Computed values

HfSe4Te, Br_{Se} center (next to 2 Hf and 1 Te) in a sheet, on 1 of 24 sublattice sites by HSE06 => calculated widest band gap in the vicinity of the Fermi level 1.366 eV, calculated HOMO-LUMO energy gap ΔEHL 0.000 eV
BiOS2Sb (Cmc21, orthorhombic) by TASK => median optical transition energy E_med 4.914 eV
Ag2In2TeSe3 (C2) by PET-MAD-S 1.6+D3(BJ) (machine-learned potential) => volume per atom 29 Å³/atom
C2N2Nb3Ta (P-6m2, hexagonal), (11-20) surface, 7.5-Å-thick slab by mBEEF => workfunction 4.1 eV
Bi2CdHf2Mg (Cmcm, orthorhombic) by PET-OMat-S (machine-learned potential) => transverse elastic wave velocity in the polycrystal 1.491 km s⁻¹, θD^el 170.1 K
Ti2NbRh3 (P4/mmm), (110) surface, 6.2 Å film by HSE06 => calculated energy band gap 0.0 eV
Al5Pt4Rh (P4/m, tetragonal), (110) surface, 4.8-Å-thick slab by HSE06 => mean density of states in a window of roughly ±0.2 eV centred on EF 0.366 states/eV per atom
S6Sn2Ta (C2/m, monoclinic) by r2SCAN+D3(BJ) => average spacing between adjacent layers 5.860 Å